Ru(0001) (clean surface), reaction RuO4 → RuO3* + O* at a full inhibitor layer of C6H6 (bound by C6H6 → C6H6*; 2.5 per nm²), 1.57 nm² periodic slab model by optB88-vdW//r2SCAN+rVV10 (remark: not checked against measurements; includes a rearrangement of the surface; the inhibitors move aside, over an unknown barrier) -> reaction energy (from the separated reactants to the adsorbed products) -4.46 eV
the reaction Mo(NH3)Br* → Mo(NH3)* + Br* on Mo/N-terminated β-Mo2N(001) by optB88-vdW//rev-vdW-DF2 (remark: this method puts whole depositions too far uphill) -> reaction energy (each species adsorbed separately) 0.05 eV
Mo(acac)2* → Mo(acac)* + acac* on Mo(110), acac: acetylacetonate by r2SCAN+rVV10//rev-vdW-DF2 (remark: this method puts whole depositions too far uphill) -> reaction energy (each species adsorbed separately) 0.39 eV
Si0.5Ge0.5(100)-(2×1), with one F on each dimer atom, etch step H(g) → H (on the site's neighbour Si), with the surface's Ge-Si parted (the first reaction of H• near the Si-Si back bond of (*GeF)(*Si)2SiF), at a site with one Si that starts bonded to Si at 2.35, Ge at 2.40, Ge at 2.40 and Ge at 2.40 Å, 1.22 nm² cell by HSE06-D3(BJ)//r2SCAN+rVV10 (remark: not checked against measurements; one random arrangement of the alloy) -> reaction energy (from the separated reactants to the product) -1.10 eV
amorphous SiO$_2$ surface bearing 4.1 OH groups per nm², reaction O-[C3H9Si]* + Si2Cl6 → O-Si(SiCl3)Cl2* + [C3H9Si]Cl at a full inhibitor layer of (dimethylamino)trimethylsilane (bound by SiMe3(NMe2) + H* → SiC3H9* + C2H7N; 2.8 per nm²), 1.45 nm² periodic slab model by r2SCAN+rVV10 (remark: not checked against measurements; one patch of a glass that a learned potential made; the slab has a lower form) -> reaction energy (from the separated reactants to the adsorbed products) -0.18 eV, reaction energy (from the separated reactants to the separated products) 0.00 eV
the reaction C2H5* → CH3* + CH2* on Al-terminated RuAl(100) by optB88-vdW//rev-vdW-DF2 (remark: not checked against measurements) -> reaction energy (each species adsorbed separately) 0.34 eV
the reaction CCH2CH2CH(O)CHC* + O* → CCHCH2CH(O)CHC* + OH* on W(110) by rev-vdW-DF2 (remark: not checked against measurements) -> reaction energy (each species adsorbed separately) 1.05 eV
amorphous HfO$_2$ surface bearing 6.7 OH groups per nm², reaction O-H* + PCl3 → O-PCl2* + HCl, 1.19 nm² periodic slab model by ωB97M-V//r2SCAN+rVV10 (remark: not checked against measurements; one patch of a glass that a learned potential made; other bonds change too) -> reaction energy (from the separated reactants to the separated products) -0.34 eV
surface reaction SiH$_4$(ads) + Br(ads) → SiH$_3$(ads) + HBr(ads) on Si-terminated C49 TiSi$_2$(021) (a < c < b setting) by rev-vdW-DF2 (remark: not checked against measurements) -> reaction energy (each species adsorbed separately) 0.60 eV
otherwise H-covered Si(001)-2×1, calculated in a cell of four dimers, reaction Cl* + H* → HCl(g) (recombinative desorption) at neighbouring atoms of two dimers in one row (Si-Cl and Si-H), 1.18 nm² cell by RPBE//r2SCAN+rVV10 (remark: not checked against measurements) -> reaction energy (to the separated products) 2.75 eV, reaction energy (to the adsorbed products, before desorption) 2.84 eV, desorption energy of the gaseous product -0.09 eV
reaction cyclo[CH2CH2CHCHCH]* → CpH* + H* on Si-terminated HfSi(210) (axes b < c < a) by r2SCAN+rVV10//rev-vdW-DF2 (remark: not checked against measurements) -> reaction energy (each species adsorbed separately) 0.05 eV
the reaction CH3CH2CH* → CH3CH2C* + H* on Al/Sc-terminated Al3Sc(111) by RPBE//rev-vdW-DF2 (remark: not checked against measurements) -> reaction energy (each species adsorbed separately) 0.65 eV
decomposition of surface-bound Rh(cyclo-CCHCHCHCH)(CO)$_2$ to adsorbed Rh(CO)$_2$ and adsorbed cyclo-CCHCHCHCH on rhodium (111) by rev-vdW-DF2 (remark: this method puts whole depositions too far uphill; a ligand is bound by another atom than usual) -> reaction energy (each species adsorbed separately) 0.72 eV
bare a-Al$_2$O$_3$, reaction aniline → NHPh* + H* (by N-H scission), 1.11 nm² periodic slab model by HSE06-D3(BJ)//r2SCAN+rVV10 (remark: not checked against measurements; one patch of a glass that a learned potential made) -> reaction energy (from the separated reactants to the adsorbed products) -1.88 eV
the reaction O2* → 2 O* on Si-terminated tetragonal MoSi2(112) precovered with 12.1 O per nm², 1.24 nm² cell by r2SCAN+rVV10//rev-vdW-DF2 (remark: not checked against measurements; the surface itself rearranges; it may split as it lands; the layer rearranges into a higher form than its reference, and a lower one may exist; the layer has a lower arrangement that the search missed; may include a further rebuilding of the surface) -> reaction energy (each species adsorbed separately) -3.91 eV
bare anatase TiO2(001), etch step HF(g) → F (on 1 Ti) + H (on 1 O) (HF splitting its H-F bond, starting over Ti and O), 1.28 nm² cell by RPBE//r2SCAN+rVV10 (remark: not checked against measurements) -> reaction energy (from the separated reactants to the product) -2.16 eV
reaction Rh(Me-amd)* → Rh(CH3NC(CH2)NCH3)* + H* on Si-terminated MnP-type RhSi(011) (axes b < a < c), Me-amd: N,N'-dimethylacetamidinate by rev-vdW-DF2 (remark: this method puts whole depositions too far uphill) -> reaction energy (each species adsorbed separately) 0.24 eV
loss of one H atom from adsorbed MoO(OH) to the surface, forming MoO$_2$* and H*, on Si-terminated Mo$_5$Si$_3$(110) by RPBE//rev-vdW-DF2 (remark: this method puts whole depositions too far uphill) -> reaction energy (each species adsorbed separately) -0.26 eV
elementary step CH$_2$C(C)NC* → CH$_2$CC* + CN* on CoSi(100) with mixed Co/Si termination by optB88-vdW//rev-vdW-DF2 (remark: not checked against measurements) -> reaction energy (each species adsorbed separately) 0.56 eV
the reaction CH3CH2CH2* → CH3CHCH2* + H* on Si-terminated tetragonal WSi2(112) by rev-vdW-DF2 (remark: not checked against measurements) -> reaction energy (each species adsorbed separately) 0.19 eV
β-phase Si$_3$N$_4$(0001) covered by 6.0 OH and 6.0 NH per nm², reaction O-H* + MoCl5 → O-MoCl4* + HCl, 1.50 nm² periodic slab model by HSE06-D3(BJ)//r2SCAN+rVV10 (remark: not checked against measurements; the slab has a lower form) -> reaction energy (from the separated reactants to the separated products) -0.63 eV
reaction cyclo[CH(SiH3)CHCHCHCH]* → (Cp)* + SiH3* on Sc/Si-terminated ScSi(010) (axes c < a < b) by RPBE//rev-vdW-DF2 (remark: not checked against measurements; the program warned about an electronic state) -> reaction energy (each species adsorbed separately) -1.10 eV
amorphous Ta2O5 with 4.7 OH per nm², reaction O-[C3H9Si]* + Hf(NMe2)4 → O-Hf(NMe2)3* + [C3H9Si]NMe2 (Hf(NMe2)4 = tetrakis(dimethylamido)hafnium) at a full inhibitor layer of (dimethylamino)trimethylsilane (bound by SiMe3(NMe2) + H* → SiC3H9* + C2H7N; 3.9 per nm²), less one molecule per cell,, 1.27 nm² cell by optB88-vdW//r2SCAN+rVV10 (remark: not checked against measurements; one patch of a glass that a learned potential made; the slab has a lower form) -> reaction energy (from the separated reactants to the adsorbed products) -0.18 eV, reaction energy (from the separated reactants to the separated products) -0.54 eV
amorphous Si$_{36}$N$_{22}$C$_{28}$H$_{54}$ (SiCN:H, [H] = 39 at.%), reaction Si-N + H2S → Si-SH + H-N of one molecule with one Si-N bond, site-averaged over 3 representative bonds by rev-vdW-DF2 on r2SCAN+rVV10 geometries (remark: the same calculation in r2SCAN+rVV10 missed its lab check on reaction energies; the glass is a bond-switching model; many such bonds gave no path; at some sites the attacked bond doesn't fully break; at some sites it includes a lasting rearrangement of the glass) -> reaction energy (from the free gas and the empty glass, negative if favourable) 0.51 eV
reaction Ni(EtCp)* → Ni* + (EtCp)* on Si-terminated NiSi2(111) by r2SCAN+rVV10//rev-vdW-DF2 (remark: this method puts whole depositions too far uphill) -> reaction energy (each species adsorbed separately) 0.36 eV
the reaction CH2N(CH2)CHC(CH2)O* → CH2NCHC(CH2)O* + CH2* on Cu(111) by optB88-vdW//rev-vdW-DF2 (remark: not checked against measurements) -> reaction energy (each species adsorbed separately) 0.71 eV
elementary step HCO* → CH* + O* on O-covered Ir(111) with 7.8 preadsorbed O atoms per nm², periodic surface cell of 1.03 square nanometres by RPBE//rev-vdW-DF2 (remark: not checked against measurements) -> reaction energy (each species adsorbed separately) 1.02 eV
reaction Rh(C2H4)(Cp)* → Rh(Cp)* + C2H4* on Al/Rh-terminated RhAl(110) by optB88-vdW//rev-vdW-DF2 (remark: this method puts whole depositions too far uphill) -> reaction energy (each species adsorbed separately) -0.53 eV
loss of one H atom from adsorbed CH$_3$C(CH)NCH to the surface, forming CH$_2$C(CH)NCH* and H*, on Si-terminated CoSi$_2$(111) by rev-vdW-DF2 (remark: not checked against measurements) -> reaction energy (each species adsorbed separately) 0.45 eV
Si$_{32}$P$_4$O$_{74}$ model of phosphosilicate glass with one phosphorus atom per eight silicon atoms, reaction Si-O + H2 → Si-H + H-O of one molecule with one Si-O bond, lowest of all such bonds tested by rev-vdW-DF2 on r2SCAN+rVV10 geometries (remark: the same calculation in r2SCAN+rVV10 missed its lab check on reaction energies; the glass is a bond-switching model) -> reaction energy (from the free gas and the empty glass, negative if favourable) 0.66 eV
AlN(0001), with NH2 on three in four of the top Al atoms and NH3 on the rest, reaction Ru(C6H6)(chd) → Ru(C6H6)* + chd (Ru(C6H6)(chd) = (benzene)(1,3-cyclohexadiene)ruthenium), 1.00 nm² cell by rev-vdW-DF2//r2SCAN+rVV10 (remark: not checked against measurements; the polar slab has an unscreened field) -> reaction energy (from the separated reactants to the adsorbed products) 1.88 eV, reaction energy (from the separated reactants to the separated products) 2.46 eV, desorption energy of the gaseous product 0.59 eV